First-principles data

KCr₂Si₂O₈ (space group Cm, no. 8) by r²SCAN (remark: the magnetic order is undecided) -> net magnetic moment μ 0.38 μB/atom